Calculated properties

a-In-Zn-O (cation ratio In:Zn = 1:3), O atom (neighbours Zn at 1.90 Å (which has 3 O), Zn at 2.01 Å (4 O), Zn at 2.02 Å (4 O), Zn at 2.04 Å (4 O); 2.41 Å from the defect) at an O vacancy (charge +2; the missing O was bonded to 4 Zn; nearest metals Zn at 1.9 Å, Zn at 2.1 Å, Zn at 2.4 Å, Zn at 2.9 Å and Zn at 2.9 Å) by r2SCAN (remark: not checked against measurements; a learned potential made the glass; without the cell's charged background, about 0.2 eV higher per unit of positive charge; with the core hole its sign may differ) → initial-state ΔBE(O 1s) vs. the O mean in the defect-free film 0.33 eV, initial-state oxygen 1s core-electron binding energy minus that of the same atom without the defect 0.81 eV
Si–O scission by 2 HF(aq) in the Si(OH)2F-OSiH3 cluster representing SiO2, +3 explicit H2O, [etchant] = 1 mol/L, preassociated, alternative path 2 (not the lowest), associative by PBE0-D3(BJ)/SMD//B3LYP-D4 (remark: this method missed its lab check) → ΔG‡ at 25 °C (maximum rise in G from the reactants or any prior minimum) 53.7 kJ/mol